Task: estimate the r2SCAN shifted to the HSE06 gap result for La3BO3S3 in #2.
Answer: n(0) 2.28, ion-clamped dielectric constant 5.18, refractive index at 589 nm 2.38, birefringence Δn at long wavelengths 0.060, double refraction for 589 nm light 0.071 and direct absorption onset at α = 1 μm⁻¹ 3.23 eV

Q: What does r2SCAN shifted to the HSE06 gap give for LaSnF5 in C2/c?
A: The n(0) is 1.55, the ion-clamped dielectric constant is 2.42, the refractive index at 589 nm is 1.58, the birefringence Δn at long wavelengths is 0.052, the double refraction for 589 nm light is 0.059 and the Abbe number (νd) is 33.

Task: estimate the r2SCAN shifted to the HSE06 gap result for Sm2O3 in #164.
Answer: n(0) 2.01, ion-clamped dielectric constant 4.04, refractive index at 589 nm 2.05, birefringence Δn at long wavelengths 0.035, double refraction for 589 nm light 0.035 and Abbe number (νd) 42

Q: What does r2SCAN shifted to the HSE06 gap give for Li10N3Cl in #187?
A: The n(0) is 2.00, the ion-clamped dielectric constant is 4.01, the refractive index at 589 nm is 2.15, the birefringence Δn at long wavelengths is 0.012, the double refraction for 589 nm light is 0.004 and the direct absorption onset at α = 1 μm⁻¹ is 2.98 eV.

Task: estimate the r2SCAN shifted to the HSE06 gap result for Na3Ag3As2 in R-3m.
Answer: n(0) 3.45, ion-clamped dielectric constant 11.9, refractive index at 589 nm 4.37, birefringence Δn at long wavelengths 0.420, double refraction for 589 nm light 0.681 and direct absorption onset at α = 1 μm⁻¹ 0.99 eV

Task: estimate the r2SCAN+rVV10 shifted to the HSE06 gap result for HfPm3Na3S8 in #166.
Answer: n(0) 2.30, ion-clamped dielectric constant 5.29, refractive index at 589 nm 2.44, birefringence Δn at long wavelengths 0.177, double refraction for 589 nm light 0.226 and direct absorption onset at α = 1 μm⁻¹ 3.43 eV

Task: estimate the r2SCAN+U shifted to the HSE06 gap result for K2MnP2O7 in P21/c.
Answer: n(0) 1.61, ion-clamped dielectric constant 2.59, refractive index at 589 nm 1.62, birefringence Δn at long wavelengths 0.024, double refraction for 589 nm light 0.025 and Abbe number (νd) 73

Task: estimate the r2SCAN+U shifted to the HSE06 gap result for Fe6O7F5 in #1.
Answer: n(0) 2.25, ion-clamped dielectric constant 5.08, refractive index at 589 nm 2.73, birefringence Δn at long wavelengths 0.335, double refraction for 589 nm light 0.908 and direct absorption onset at α = 1 μm⁻¹ 1.91 eV

Q: What does r2SCAN+rVV10 shifted to the HSE06 gap give for C16H16N2O3S in #2?
A: The n(0) is 1.84, the ion-clamped dielectric constant is 3.38, the refractive index at 589 nm is 1.91, the birefringence Δn at long wavelengths is 0.386, the double refraction for 589 nm light is 0.466 and the Abbe number (νd) is 13.

Q: What does r2SCAN shifted to the HSE06 gap give for BaCu2P2O8 in #2?
A: The n(0) is 1.77, the ion-clamped dielectric constant is 3.12, the refractive index at 589 nm is 1.80, the birefringence Δn at long wavelengths is 0.118, the double refraction for 589 nm light is 0.141 and the Abbe number (νd) is 31.

Q: What does r2SCAN+U shifted to the HSE06 gap give for CrGdSeO6 in #163?
A: The n(0) is 2.01, the ion-clamped dielectric constant is 4.03, the refractive index at 589 nm is 2.05, the birefringence Δn at long wavelengths is 0.091, the double refraction for 589 nm light is 0.107 and the Abbe number (νd) is 32.

Q: What does r2SCAN+U+rVV10 shifted to the HSE06 gap give for MoCs2Br2F4 in #139?
A: The n(0) is 1.74, the ion-clamped dielectric constant is 3.04, the refractive index at 589 nm is 1.78, the birefringence Δn at long wavelengths is 0.164, the double refraction for 589 nm light is 0.200 and the direct absorption onset at α = 1 μm⁻¹ is 4.20 eV.

Q: What does r2SCAN+rVV10 shifted to the HSE06 gap give for Nb3Se5Cl7 in #11?
A: The n(0) is 2.46, the ion-clamped dielectric constant is 6.06, the refractive index at 589 nm is 2.69, the birefringence Δn at long wavelengths is 0.182, the double refraction for 589 nm light is 0.286 and the direct absorption onset at α = 1 μm⁻¹ is 2.44 eV.

Task: estimate the r2SCAN+U+rVV10 shifted to the HSE06 gap result for Ti3BrCl7 in #1.
Answer: n(0) 2.16, ion-clamped dielectric constant 4.68, refractive index at 589 nm 1.68, birefringence Δn at long wavelengths 0.518, double refraction for 589 nm light 0.904 and direct absorption onset at α = 1 μm⁻¹ 1.55 eV

Task: estimate the r2SCAN shifted to the HSE06 gap result for Au2YO4 in #15.
Answer: n(0) 2.58, ion-clamped dielectric constant 6.67, refractive index at 589 nm 3.25, birefringence Δn at long wavelengths 0.114, double refraction for 589 nm light 1.219 and direct absorption onset at α = 1 μm⁻¹ 1.99 eV

Q: What does r2SCAN+U+rVV10 shifted to the HSE06 gap give for Pa6FeCl15 in #139?
A: The n(0) is 2.44, the ion-clamped dielectric constant is 5.97, the refractive index at 589 nm is 2.17, the birefringence Δn at long wavelengths is 0.082, the double refraction for 589 nm light is 0.407 and the direct absorption onset at α = 1 μm⁻¹ is 1.19 eV.

Task: estimate the r2SCAN+rVV10 shifted to the HSE06 gap result for CuYBaTe2S in #63.
Answer: n(0) 2.74, ion-clamped dielectric constant 7.50, refractive index at 589 nm 3.08, birefringence Δn at long wavelengths 0.052, double refraction for 589 nm light 0.190 and direct absorption onset at α = 1 μm⁻¹ 1.88 eV

Task: estimate the r2SCAN shifted to the HSE06 gap result for NaBaNdGe3O9 in P212121.
Answer: n(0) 1.75, ion-clamped dielectric constant 3.05, refractive index at 589 nm 1.77, birefringence Δn at long wavelengths 0.024, double refraction for 589 nm light 0.025 and Abbe number (νd) 48

Q: What does r2SCAN+rVV10 shifted to the HSE06 gap give for AgNa2Br3 in #71?
A: The n(0) is 1.85, the ion-clamped dielectric constant is 3.42, the refractive index at 589 nm is 1.89, the birefringence Δn at long wavelengths is 0.028, the double refraction for 589 nm light is 0.036 and the Abbe number (νd) is 29.

Q: What does r2SCAN shifted to the HSE06 gap give for SrCaAs2O7 in P-1?
A: The n(0) is 1.72, the ion-clamped dielectric constant is 2.97, the refractive index at 589 nm is 1.74, the birefringence Δn at long wavelengths is 0.017, the double refraction for 589 nm light is 0.017 and the Abbe number (νd) is 54.

Task: estimate the r2SCAN shifted to the HSE06 gap result for BiAg3F7 in #8.
Answer: n(0) 2.70, ion-clamped dielectric constant 7.27, birefringence Δn at long wavelengths 1.910, double refraction for 589 nm light 1.002, direct absorption onset at α = 1 μm⁻¹ 0.78 eV and computed E_onset − Eg 0.01 eV

Q: What does r2SCAN+rVV10 shifted to the HSE06 gap give for Sm3CeK3S8 in #166?
A: The n(0) is 2.16, the ion-clamped dielectric constant is 4.65, the refractive index at 589 nm is 2.29, the birefringence Δn at long wavelengths is 0.182, the double refraction for 589 nm light is 0.251 and the direct absorption onset at α = 1 μm⁻¹ is 2.85 eV.

Task: estimate the r2SCAN+rVV10 shifted to the HSE06 gap result for NpAgFrSe3 in #63.
Answer: n(0) 2.51, ion-clamped dielectric constant 6.31, refractive index at 589 nm 3.15, birefringence Δn at long wavelengths 0.325, double refraction for 589 nm light 1.258 and direct absorption onset at α = 1 μm⁻¹ 2.02 eV

Task: estimate the r2SCAN+rVV10 shifted to the HSE06 gap result for AcLiOI2 in #129.
Answer: n(0) 2.05, ion-clamped dielectric constant 4.19, refractive index at 589 nm 2.10, birefringence Δn at long wavelengths 0.030, double refraction for 589 nm light 0.031 and Abbe number (νd) 27